Simulation summary

[r2SCAN+rVV10//rev-vdW-DF2] reaction 7 Al3Ti(s) + Ti(N(CH3)2)4(g) → 4 AlN(s) + 8 TiC(s) + 17 Al(s) + 12 H2(g) (remark: this method missed its lab check, putting depositions too far uphill): ΔE_elec of reaction = -10.85 eV, reaction free energy ΔG(T = 200 °C, pi = 1 bar for each gas) = -19.28 eV, reaction free energy ΔG(T = 300 °C, pi = 1 bar for each gas) = -20.47 eV, reaction free energy ΔG(T = 400 °C, pi = 1 bar for each gas) = -21.68 eV